- CaNi4Al8 [C2/m], neutral Ni vacancy, 26-atom cell, from the pure elements: MACE-MPA-0 (machine-learned potential) defect formation energy 2.0 eV